Computed values

r2SCAN run on Cl15 Co1 Zr6 [Im-3m] finished: formation energy = -2.00 eV per atom
r2SCAN run on F6 Ga3 O6 Rb1 Se2 [P63mc], evaluated at temperature T = 300 K finished: frequency below which heat is carried (50%) = 59 cm-1, frequency below which heat is carried (90%) = 308 cm-1
r2SCAN run on cadmium selenate [Pmn21] finished: vibrational free energy (50 K) = 68 meV/atom, vibrational free energy (100 K) = 66 meV/atom, vibrational free energy (200 K) = 53 meV/atom, vibrational free energy (298 K) = 32 meV/atom, vibrational free energy (600 K) = -66 meV/atom, vibrational free energy (1000 K) = -251 meV/atom
r2SCAN+SOC run on Sr3Sc(BO3)3 [R-3], electrons (remark: The electrons are so heavy that they may hop rather than move in bands, which the calculation assumes) finished: highest power factor over relaxation time (300 K) = 6.0 ×10¹⁰ W/(m K² s), highest power factor over relaxation time (600 K) = 6.2 ×10¹⁰ W/(m K² s), highest power factor over relaxation time (900 K) = 5.3 ×10¹⁰ W/(m K² s)